Simulation summary

compound  symmetry  system  theory  surface energy per unit area [J/m^2]
(001)-oriented β-bismuth sesquioxide surface  -  -  r²SCAN+rVV10  0.58
(110)-oriented ordered Ga0.5Al0.5PO4 surface  C2, monoclinic  -  r2SCAN meta-GGA  1.22
(321)-oriented OsSb5Ti10 surface  I422, tetragonal  -  r2SCAN meta-GGA  1.52
LaZrTa3O11  P6322  (11-21) surface  r2SCAN meta-GGA  1.25
(100)-oriented CaIn3 surface  Pm-3m, cubic  -  r2SCAN meta-GGA  0.64
(210)-oriented perovskite KO3U surface  -  -  r2SCAN meta-GGA  1.12
(103)-oriented Ge2LiPr surface  Pnma, orthorhombic  -  r2SCAN meta-GGA  0.97
(110)-oriented rock-salt cerium(III) nitride surface  -  -  DFT-LDA  1.67